r²SCAN+SOC run on NaSrAs (#216) finished: calculated energy band gap = 1.7 eV
HSE12+SOC run on HfMoC2 (#194) finished: calculated energy band gap = 0.0 eV
SOGGA run on Sr4AgAs (#10), fixed Ba4AgAs cell finished: calculated energy band gap = 0.0 eV
DD-r²SCANH run on Mg2CdZn3O6 (#156), biaxial ε∥ = -1.6%, (10-10) plane finished: calculated energy band gap = 4.1 eV
r²SCAN+SOC run on SC16 gallium arsenide finished: calculated energy band gap = 0.0 eV [measured: GaAs (phase not stated): band gap 1.43 eV (low-temperature grown)]
HISS run on Al6PAs4Sb (#156), fixed Ga6PAs4Sb cell finished: calculated energy band gap = 1.4 eV
AM05 run on AlN (F-43m), +2.25% shear strain between [110] and [001] finished: calculated energy band gap = 3.1 eV [measured: unstrained AlN (zinc blende, F-43m): band gap 5.34 eV (indirect)]
HSE run on ordered ScP0.25As0.75 (#65), uniaxial strain ε = +3% along [010] finished: calculated energy band gap = 0.0 eV